{"formula": "BaPbTiSnO6", "sg": "Imm2, No. 44", "xc": "revTPSS", "remark": "doubtful: it includes the strain energy of another functional's geometry", "E_mix (ref. Pb2TiSnO6 and Ba2TiSnO6, both I4mm) [meV/atom]": 46.55}